1. grain boundary diffusion of Al along the Σ5 (210)[001] symmetric tilt grain boundary in fcc Ir: GGA-PBEsol (remark: the same calculation in r2SCAN missed its lab check) E_seg relative to the most stable bulk Ir site (negative = bound) -0.47 eV